First-principles data

4H-SiC (P63mc), B on C's site next to a vacancy of C, 4H polytype, charge 0, spin 1/2, on the quasi-cubic site of C and the quasi-cubic site of C, about C1 symmetry, nucleus: Si with 3 C at 1.87 to 1.92 Å, 3.21 Å from the atom with the most spin by r2SCAN on HSE06 geometries (remark: the isotropic part lacks core polarization) => isotropic ²⁹Si hyperfine coupling a -194 MHz, axial ²⁹Si hyperfine coupling b (A∥ = a + 2b) -20.0 MHz
gaseous Mn(EtCp)⁻, sextet, anion of: (ethylcyclopentadienyl)manganese by ωB97X-D3(BJ) => zero-point energy 3.787 eV
single Sb atom on freestanding pristine monolayer MoS2 in the 1H phase by HSE06+rVV10 on r2SCAN+rVV10 geometries (remark: the same calculation in r2SCAN+rVV10 missed its lab check) => binding energy (at its deepest site, against the free atom, positive if bound) 0.30 eV, energy relative to the free atom (at the transition state for passing through) 5.09 eV
NH2NH adsorbed on Ir(111) already carrying 3.9 NH adsorbates per square nanometre, in-plane cell area 1.03 nm² by rev-vdW-DF2 (remark: this method missed its lab check on clean surfaces; the layer has a lower arrangement that the search missed; the search may have missed a lower arrangement of the layer) => formation energy (against NH3(g) and H2(g)) 1.16 eV, change in adsorption energy from the clean surface (positive if weaker) 0.81 eV
amorphous InGaZnO_x (In/Ga/Zn molar ratio 3/2/1), Zn atom (neighbours O at 1.94, 2.04, 2.10 and 2.10 Å; nearest metal Ga at 2.81 Å; 3.31 Å from the defect) at an O vacancy holding one H (charge 0; as H on metal; the missing O was bonded to 2 In and 1 Ga; nearest metals Ga at 1.9 Å, In at 2.0 Å, In at 2.3 Å, Ga at 3.3 Å and Zn at 3.4 Å) by HSE06 on r2SCAN geometries (remark: a learned potential made the glass; it may ionize in a larger cell; this form is never the stable one in HSE06) => net s spin on the atom (in its PAW sphere) 0.014 electrons, net p spin on the atom (in its PAW sphere) 0.018 electrons, net d spin on the atom (in its PAW sphere) 0.016 electrons
Si-Si bond cleavage in Si(OH)3-SiH3 (a cluster model of silicon) by F⁻ in aqueous solution, no further explicit waters, etchant at 1 mol/L, associative path by DLPNO-CCSD(T)/CBS//B3LYP-D4 plus ωB97M-V/SMD solvation (remark: this method missed its lab check; with so few waters the separated reactants lie too high, so the etchant seems too reactive) => Gibbs energy of the reactant complex relative to the separated reactants (25 °C) -42.4 kJ/mol, Gibbs energy of the first transition state relative to the separated reactants (Si-F forms, 25 °C) -21.6 kJ/mol, Gibbs energy of the first intermediate relative to the separated reactants (adduct, 25 °C) -51.6 kJ/mol, Gibbs energy of the second transition state relative to the separated reactants (Si-Si breaks, 25 °C) -41.7 kJ/mol, Gibbs energy of the second intermediate relative to the separated reactants (with the bond broken and a new group on the center, 25 °C) -55.9 kJ/mol, Gibbs energy of the third transition state relative to the separated reactants (H transfer, 25 °C) -53.0 kJ/mol
gas-phase dissociative electron attachment e⁻ + Mg(NHMe)2 → Mg(NHMe)⁻ + NHMe by ωB97M-V//ωB97X-D3(BJ) (remark: not checked against measurements) => thermochemical threshold energy at 0 K 2.11 eV
amorphous InGaZnO_x (In/Ga/Zn molar ratio 5/1/3), O atom (bonded to 2 Ga and 1 Zn at 1.82 to 2.01 Å), quenched, defect-free, sample ID 3 by DFT (r2SCAN) (remark: such values missed their lab check; a learned potential made the glass) => quadrupole coupling C_Q of ¹⁷O 4.42 MHz, field-gradient asymmetry η 0.45
initially bare α-Al2O3(0001), after replacing 7.3 O per nm² by 2 F each, 1.37 nm² cell by r2SCAN+rVV10 (remark: a rebuilt layer, which a real surface needn't reach) => mean Bader charge before the modification (surface Al bonded to 1 F of the added atoms) 2.60 e, mean Bader charge after the modification (surface Al bonded to 1 F of the added atoms) 2.60 e, mean length of the intact back bonds to O before the modification (surface Al bonded to 1 F of the added atoms) 1.902 Å, mean length of the intact back bonds to O after the modification (surface Al bonded to 1 F of the added atoms) 1.896 Å
POF⁻ formation by electron attachment to gas-phase POF2 with loss of a neutral fluorine atom by CCSD(T)//ωB97X-D3(BJ) (remark: not checked against measurements) => thermochemical threshold energy at 0 K 2.48 eV
O-vacancy defect with 2 added H near the interface of amorphous SiO2 on amorphous InGaZnO4, model 2, distance from interface 1 into the amorphous SiO2: 0.4 Å by HISS (remark: one site in one model; includes a wider rearrangement of the stack; the passivant doesn't stay bonded at the defect; an unsure charge correction; its depth differs with its charge; not checked against measurements) => passivation reaction energy (negative if exothermic) exchanging atoms with H2 molecules (Fermi level at mid-gap of amorphous InGaZnO4) -3.81 eV
diamond cubic Si (Fd-3m), C-Sn pair (C(i)–Sn(Si)), charge -1, spin 1/2, about Cs symmetry, nucleus: Si with 1 C at 1.79 Å and 3 Si at 2.32 to 2.41 Å, 3.1 Å from the atom with the most spin by DD-PBE0 on HSE06 geometries (remark: probably depends on the cell's size) => net spin on the atom (in its Voronoi cell) 0.011 electrons
InGaZnO4 (P2/m), N on O's site next to a vacancy of In, with its cations ordered, in its lowest form at each charge by hybrid DFT (HSE06) (remark: the supercell may bias an open shell's anisotropy; its two charges lie on unlike sites or axes; it may have changed its form; a charge isn't stable at this strain; not checked against measurements) => transition level above the valence band top at -2% biaxial strain in the (001) plane (+1/0) 2.415 eV
Al(111) with 3.6 H/nm² on the terrace, etch step *AlH + *H → AlH2(g) (the Al is an adatom, and takes H from the terrace), surface area of 1.10 nm² per cell by RPBE//r2SCAN+rVV10 (remark: not checked against measurements) => reaction energy (to the adsorbed products, before desorption) -0.73 eV
F interstitial in an Ru(0001)/amorphous HfO2/Ru(0001) stack, at a depth of 2.7 Å into the electrode from interface 1, 10.5×10¹³ cm⁻² by DFT-PBEsol (remark: one site in one model; only its sign was checked against measurements) => shift of the electron barrier (positive if the effective work function rises) 0.03 eV
tetragonal P4mm PbTiO3(001) slab between two Rh-terminated RhAl(001) contacts held at the same potential, single-domain PbO-terminated slab, 17 cation layers thick, CsCl-type RhAl constrained to the slab's in-plane lattice, abrupt contacts, polarization directed away from the contact where layer numbering starts by r2SCAN+rVV10 (remark: not checked against measurements; the electrode is strained by up to 7.8%) => density of states at the Fermi level in cation plane 7 1.3e-05 per eV per cation, density of states at the Fermi level in cation plane 8 4.2e-06 per eV per cation, density of states at the Fermi level in cation plane 9 2.7e-06 per eV per cation, density of states at the Fermi level in cation plane 10 2.9e-06 per eV per cation, density of states at the Fermi level in cation plane 11 2e-05 per eV per cation, density of states at the Fermi level in cation plane 12 7.1e-05 per eV per cation